Calculated properties

| compound | space group | method | result |
|---|---|---|---|
| SnSi5C4Ge2 | P3m1 | r2SCAN-L | average DOS within approximately ±0.4 eV of the Fermi level 0.132 states/eV per atom |
| CuAgP | F-43m | HSE06 hybrid DFT | average DOS within approximately ±0.4 eV of the Fermi level 0.362 states/eV per atom; highest phonon frequency at q = 0 for the cell used in the calculation 273.1 cm^-1; energy relative to the composition-weighted average of Cu2P and Ag2P in their Fm-3m forms 77.10 meV/atom |